First-principles data

DFT-PBEsol gives Mn2InAl (#123) a mean density of states in a window of roughly ±0.2 eV centred on E_F of 0.433 states/eV per atom, a mean magnitude of the group velocity on the Fermi surface of 4.308 10⁵ m/s, a spin polarization ratio near the Fermi energy of -26.08 %, a G_VRH of 74.45 GPa, an E_Hill of 187.3 GPa and an elastic constant C11 of 270.5 GPa.

DFT-r2SCAN gives Hf3Si3N8 (#5) ((001) biaxial strain, ε = -0.5%) an atomic volume of 11.5 Å³/atom.

DFT-PBEsol predicts that Pd5Ag2S (#107) has an E_f of -0.09 eV per atom.

N12 predicts that Ti3WC2N2 (#166) has an E_f of -1.06 eV per atom.

DFT-PBEsol gives Fe2IrRh3Pt3 (Cm) (+0.5% biaxial strain in the (010) plane) (remark: not the ground state) a longest Rh–X distance (X = first-shell neighbor) of 2.749 Å and an out-of-plane strain ε_⊥ for the (010) orientation of -0.565 %.

DFT-PBEsol gives β-tridymite SiO2 (#194) (+2.4% [1-100]/[0001] shear strain) (remark: doubtful) a hole effective mass (harmonic mean over directions) of 1.459 m0.

DFT-PBEsol gives Ga4NAs2Sb (R3m) a calculated band gap of 0.00 eV.

DFT (LDA) predicts that In3AlN3As (#6) ((100) biaxial strain, ε = -2.4%) (remark: doubtful: the k-mesh, or the interpolation on it, may be too coarse) has an average in-plane stress (tensile positive) of -5.978 GPa.

DFT-PBEsol gives Ba2IrRhSb2F2 (#115) an atomic volume of 22.2 Å³/atom.

DFT-PBEsol predicts that Ga3AlP4 (#8) has an E_f of -0.44 eV per atom.

N12 predicts that NbCr2InB4 (#47) has an E_f of -0.54 eV per atom.

LAK predicts that U2Hf (#191) has an atomic volume of 21.4 Å³/atom.

DFT-r2SCAN predicts that Fe2CrCSn (#123) ((001) biaxial strain, ε = +1%) (remark: doubtful) has an atomic volume of 12.6 Å³/atom.

DFT-r2SCAN predicts that rutile-type NiF2 (remark: not the ground state) has a net spin moment of 0.67 Bohr magnetons per atom.

vdW-DF-cx gives YScIn2N4 (#160) ((0001) biaxial strain, ε = +3%) a calculated band gap of 0.92 eV.

DFT (LDA) predicts that Ba6Ni5O15 (#155) has a maximum atom-resolved spin moment of 1.438 Bohr magnetons.